{"compound": "Mg5CdZn4Sn2 intermetallic", "space_group": "I4/mmm", "system": "+2.4% biaxial strain in the (001) plane", "method": "vdW-DF-cx", "D(E) averaged from about 0.4 eV below to about 0.4 eV above E_F [states/eV per atom]": 0.356}
{"compound": "CuAgIn intermetallic", "space_group": "Cc", "method": "r2SCAN+rVV10", "D(E) averaged from about 0.4 eV below to about 0.4 eV above E_F [states/eV per atom]": 0.207}
{"compound": "Cu3 Fe1 N6 Si6", "space_group": "P-31m", "method": "r2SCAN-L", "D(E) averaged from about 0.4 eV below to about 0.4 eV above E_F [states/eV per atom]": 0.660}
{"compound": "IrO3 (iridium trioxide)", "space_group": "R-3c", "method": "MS-PBEl", "D(E) averaged from about 0.4 eV below to about 0.4 eV above E_F [states/eV per atom]": 0.522}
{"compound": "Pd2CuIn intermetallic", "space_group": "I4/mmm", "method": "LAK", "D(E) averaged from about 0.4 eV below to about 0.4 eV above E_F [states/eV per atom]": 0.254}
{"compound": "W3TaSi2C6", "space_group": "P3m1", "method": "MS-B86bl", "D(E) averaged from about 0.4 eV below to about 0.4 eV above E_F [states/eV per atom]": 0.457}
{"compound": "In5GaN4As2", "space_group": "P1", "method": "r2SCAN", "D(E) averaged from about 0.4 eV below to about 0.4 eV above E_F [states/eV per atom]": 0.075, "largest normal-mode wavenumber at the simulation cell's Brillouin-zone center [1/cm]": 553.1, "energy relative to the composition-weighted average of In3N2As and Ga3N2As in their Imm2 forms [meV atom⁻¹]": 16.22}
{"compound": "vanadium gallium carbide V3GaC2", "space_group": "P63/mmc", "method": "PBEsol", "D(E) averaged from about 0.4 eV below to about 0.4 eV above E_F [states/eV per atom]": 0.525, "Hill shear modulus [GPa]": 156.0, "E_VRH [GPa]": 378.3, "second-order elastic constant C11 [GPa]": 425.4, "second-order elastic constant C12 [GPa]": 99.16, "second-order elastic constant C13 [GPa]": 136.1}
{"compound": "Ge2 Ni1 Si1 Sr1", "space_group": "Fmm2", "method": "PBEsol", "D(E) averaged from about 0.4 eV below to about 0.4 eV above E_F [states/eV per atom]": 0.336, "largest normal-mode wavenumber at the simulation cell's Brillouin-zone center [1/cm]": 333.9, "energy relative to the composition-weighted average of SrNiSi3 and SrNiGe3 in their I4mm forms [meV atom⁻¹]": 13.93}
{"compound": "S1 Se7 Ti4", "space_group": "Cm", "method": "rVV10", "D(E) averaged from about 0.4 eV below to about 0.4 eV above E_F [states/eV per atom]": 0.386}
{"compound": "vanadium molybdenum phosphide V2MoP3", "space_group": "R32", "method": "PBEsol", "D(E) averaged from about 0.4 eV below to about 0.4 eV above E_F [states/eV per atom]": 0.488, "Hill shear modulus [GPa]": 132.3, "E_VRH [GPa]": 326.6, "largest normal-mode wavenumber at the simulation cell's Brillouin-zone center [1/cm]": 418.9, "energy relative to the composition-weighted average of MoP and VP in their P-6m2 forms [meV atom⁻¹]": -11.31, "ν_H": 0.234}
{"compound": "zirconium tin platinum telluride Zr2SnPtTe8", "space_group": "P3m1", "method": "LDA", "D(E) averaged from about 0.4 eV below to about 0.4 eV above E_F [states/eV per atom]": 0.382}